At the PBE level, a neutral germanium-on-silicon antisite defect (Ge_Si) (site 9 of 9) in ordered Si2.25Ge0.75N4 (space group P1, #1) (relative to the pure elements, supercell of 28 atoms) shows a formation energy of 2.5 eV. At the PBE level, the (11-20) surface of Cs2PtCl3I3 (space group R3m, #160) (t_film = 16.1 Å) shows an electron affinity (EA) of 4.8 eV. At the r2SCAN level, the (100) surface of delta-Ni2Si (t_film = 7.5 Å) shows a work function Φ of 4.7 eV. In experiments on Ni2Si (Pnma), the work function is 4.94 eV. At the HSE06@PBE level, the (100) surface of BiPO4 (space group Cmcm, #63) (t_film = 10.5 Å) shows an electron affinity (EA) of 3.7 eV.